Simulation summary

Crystal  Space group  System  Functional  Remark  Result
CoPt4  -  (10-11) slab, thickness ≈ 7 Å, indexed as {733} in the underlying cubic cell, Ir substituted for the outermost Pt  DFT-LDA  -  density of states N(E) averaged over approximately EF ± 0.2 eV 1.624 states/eV per atom; spin polarization near the Fermi level -9.85 %; maximum spin magnetic moment on a single atom 1.814 μB
SnGeIn4Te8  C2/m  sheet, 1 layer  rVV10  -  density of states N(E) averaged over approximately EF ± 0.2 eV 0.291 states/eV per atom
SrIn2Bi  -  (100) slab, ca. 10 Å thick, in the ordered crystal's own setting  TM  doubtful  density of states N(E) averaged over approximately EF ± 0.2 eV 0.504 states/eV per atom
InBiS2  -  (100) slab, ca. 12 Å thick, in the ordered crystal's own setting  OFR2  -  density of states N(E) averaged over approximately EF ± 0.2 eV 0.112 states/eV per atom
NbRuNiAl  F-43m  (110) surface, 6.4 Å film  DFT (PBEsol)  -  density of states N(E) averaged over approximately EF ± 0.2 eV 0.704 states/eV per atom
(10-11) rhombohedral Ca4Pt3 surface  R-3m, no. 166  8.3 Å thick film  MS-B86bl  -  density of states N(E) averaged over approximately EF ± 0.2 eV 0.526 states/eV per atom
(101) tetragonal Al8Si surface  I4/mmm, no. 139  10.8 Å thick film  HSE12  doubtful  density of states N(E) averaged over approximately EF ± 0.2 eV 0.312 states/eV per atom
(001) monoclinic Ba2Sr8Mg surface  C2/m, no. 12  8.7 Å thick film  DFT (PBEsol)  -  density of states N(E) averaged over approximately EF ± 0.2 eV 1.603 states/eV per atom
(0001) trigonal CdSb2 surface  P-3m1, no. 164  21.9 Å thick film  r2SCAN meta-GGA  -  density of states N(E) averaged over approximately EF ± 0.2 eV 0.565 states/eV per atom
(110) tetragonal Hf2FeIn surface  P4/mmm, no. 123  8.6 Å thick film  HSE06 hybrid DFT  -  density of states N(E) averaged over approximately EF ± 0.2 eV 0.659 states/eV per atom
tetragonal TiNbSb  P4/nmm, no. 129  -  optB86b-vdW  -  density of states N(E) averaged over approximately EF ± 0.2 eV 0.592 states/eV per atom
(11-20) rhombohedral CaRuGa2 surface  R-3m, no. 166  10.5 Å thick film  DFT (PBEsol)  -  density of states N(E) averaged over approximately EF ± 0.2 eV 0.539 states/eV per atom
(010) orthorhombic V3Cu surface  Cmmm, no. 65  3.9 Å thick film  HSE06 hybrid DFT  -  density of states N(E) averaged over approximately EF ± 0.2 eV 0.613 states/eV per atom
ScMn2Ga4  I4/mmm  -  DFT (PBEsol)  -  density of states N(E) averaged over approximately EF ± 0.2 eV 0.527 states/eV per atom; spin polarization near the Fermi level 14.90 %; maximum spin magnetic moment on a single atom 2.041 μB
rhombohedral Sc4Ru2ZnGa  R-3m, no. 166  -  rev-vdW-DF2  -  density of states N(E) averaged over approximately EF ± 0.2 eV 0.574 states/eV per atom
tetragonal V2RhPd2  I4/mmm, no. 139  -  r2SCAN meta-GGA  -  density of states N(E) averaged over approximately EF ± 0.2 eV 0.692 states/eV per atom
tetragonal Rh4PtGa5  P4/mmm, no. 123  -  optB88-vdW  -  density of states N(E) averaged over approximately EF ± 0.2 eV 0.371 states/eV per atom
(100) tetragonal SrRh2Sn2 surface  P4/nmm, no. 129  4.5 Å thick film  r2SCAN+SOC  -  density of states N(E) averaged over approximately EF ± 0.2 eV 0.471 states/eV per atom
tetragonal Ti2CuH2  I4/mmm, no. 139  -  HSE06 hybrid DFT  -  density of states N(E) averaged over approximately EF ± 0.2 eV 0.286 states/eV per atom
(111) cubic PuGe3 surface  Pm-3m, no. 221  4.8 Å thick film  DFT (PBEsol)  not the ground state; doubtful  density of states N(E) averaged over approximately EF ± 0.2 eV 1.959 states/eV per atom
(110) tetragonal Ca5Ga surface  P4/mmm, no. 123  10.6 Å thick film  r2SCAN meta-GGA  -  density of states N(E) averaged over approximately EF ± 0.2 eV 0.862 states/eV per atom
orthorhombic Pd3In  Pmmn, no. 59  -  DFT (PBEsol)  -  density of states N(E) averaged over approximately EF ± 0.2 eV 0.428 states/eV per atom; shear modulus (VRH average) 46.20 GPa; VRH Young's modulus 127.3 GPa; νH 0.377; aggregate compressional wave velocity VP 4.512 km s⁻¹; transverse sound velocity vt of the polycrystalline aggregate 2.003 km s⁻¹
tetragonal La4Zn2O  I4/mmm, no. 139  -  HSE12  -  density of states N(E) averaged over approximately EF ± 0.2 eV 0.213 states/eV per atom
NiAuAgIn2  P3m1  -  DFT (PBEsol)  -  density of states N(E) averaged over approximately EF ± 0.2 eV 0.472 states/eV per atom; shear modulus (VRH average) 25.27 GPa; VRH Young's modulus 70.17 GPa; elastic stiffness c11 143.5 GPa; elastic stiffness c12 104.0 GPa; elastic stiffness c13 69.35 GPa